Computed values

* KBaMo₆Te₆ (space group P6̄): optB86b-vdW (remark: doubtful: it includes the strain energy of another functional's geometry) mixing energy relative to BaMo₃Te₃ and KMo₃Te₃ in the P63/m structure -6.301 meV/atom